{"formula": "ordered Hg0.8Zn0.2S", "sg": "No. 160", "case": "temperature: 300", "xc": "Boltzmann equation in the hybrid HSE06", "mean lattice thermal conductivity at 300 K by the Boltzmann equation in HSE06 [W/(m K)]": 1.19, "lattice thermal conductivity in its worst direction at 300 K by the Boltzmann equation in HSE06 [W/(m K)]": 0.87, "ratio of the best direction's lattice thermal conductivity to the worst's at 300 K by the Boltzmann equation in HSE06": 1.54, "mean width of the phonons, as a share of their frequency, at 300 K by the Boltzmann equation in HSE06 [%]": 6.57, "share of the lattice thermal conductivity that is tunnelling between modes at 300 K by the Boltzmann equation in HSE06 [%]": 14.02}
{"formula": "Hg2BeTe3", "sg": "No. 36", "xc": "r²SCANh", "magnetic moment [μB per atom]": 0.00}
{"formula": "purple plague (AuAl2)", "case": "(331) surface", "xc": "DFT-r2SCAN", "surface energy [J/m²]": 1.31}
{"formula": "Cu2MgSnTe4", "sg": "No. 121", "xc": "r²SCAN+rVV10", "density [g/cm³]": 5.48, "energy above competing phases [meV/atom]": 28, "cohesive energy [eV/atom]": 3.28}